DFT results

trigonal La₂MgS₃ (P3̄m1, #164) by r2SCAN → E_f -2.10 eV/atom
Nb12Au3Al (Pmmm) by r2SCAN → E_f -0.16 eV/atom
monoclinic O₃RhY (C2/c, #15) by r2SCAN → E_f -2.36 eV/atom
SbOF3 (P212121) by r2SCAN → E_f -2.13 eV/atom